DFT results

* orthorhombic Ta2TiZrSi2 (Amm2), under 12 GPa pressure: LDA cell volume per atom 15.2 Å3/atom